Simulation summary

1. Cs2SiOS2 [C2/m, monoclinic]: r²SCAN+rVV10 enthalpy of formation -1.79 eV atom⁻¹
2. CsAgP2 [Pcca, orthorhombic]: r²SCAN+rVV10 calculated density 4.45 g/cc, energy relative to competing phases 134 meV atom⁻¹, cohesive energy (E_coh) 3.06 eV atom⁻¹
3. LaCrF6 [R-3, rhombohedral]: GGA-PBEsol (remark: the magnetic order is undecided) net spin moment 0.00 Bohr magnetons per atom
4. NaBaCd4As4 [P2/m]: r²SCAN enthalpy of formation -0.55 eV atom⁻¹
5. La3CuGe2 [Pnma], (100) surface: r²SCAN surface energy σ 0.91 J/m2
6. Tl3FeI2F4 [P4/mmm, tetragonal]: r²SCAN minimum CB to CB+1 separation ΔE_min around the CBM 0.23 eV, minimum splitting between the top two valence bands near the VBM 0.00 eV
7. Mg3Se8 [R-3, rhombohedral]: r²SCAN enthalpy of formation -0.67 eV atom⁻¹
8. RhPdH4 [P4/mmm, tetragonal]: r²SCAN net spin moment 0.00 Bohr magnetons per atom
9. Zn2(NH2)F3 [Cm]: r²SCAN+rVV10 hydrostatic piezoelectric strain constant 13.2 pC/N, max. piezoelectric shear coefficient d_shear 48.8 pC/N, maximum thickness-shear electromechanical coupling coefficient k² 23.8 %
10. Na2ZnTiO4 [Pc, monoclinic]: r²SCAN calculated direct gap Eg^dir 4.23 eV
11. NaSi2N3 [Cmc2_1, orthorhombic]: a calculation of effective masses (r²SCAN on HSE06's structure, without spin-orbit coupling) minimum eigenvalue of the hole effective-mass tensor 0.90 m_e, hole effective mass in the heaviest direction 4.03 m_e, VB1–VB2 splitting at the VBM 0.61 eV, minimum CB to CB+1 separation ΔE_min around the CBM 0.57 eV, minimum splitting between the top two valence bands near the VBM 0.21 eV
12. LiBS2 (lithium metathioborate) [I-42d, tetragonal]: GGA-PBEsol calculated direct gap Eg^dir 2.21 eV
13. Tl3SbS3 [R3m, rhombohedral]: HSE calculated direct gap Eg^dir 1.11 eV
14. Na2SnF6 (sodium hexafluorostannate(IV)) [P4_2/mnm, tetragonal]: r²SCAN+rVV10 cell volume per atom 13.9 Å³/atom
15. CuGaAlSbTe2 [Imm2, orthorhombic]: HSE calculated band-gap energy 0.96 eV
16. Ta2NbMoAs4 [Pmm2, orthorhombic]: rev-vdW-DF2 enthalpy of formation -0.50 eV atom⁻¹